A nearest-neighbor Si_B–Mg_B pair in c-boron nitride (charge +1, spin 1/2, about Cs symmetry, nucleus: B with 4 N at 1.54 to 1.56 Å, 1.54 Å from the atom with the most spin) was studied in r2SCAN on HSE06 geometries, where its quadrupole coupling eQVzz/h of ¹¹B equals 0.34 MHz and its net spin on the atom (in its Voronoi cell) equals -0.005 electrons.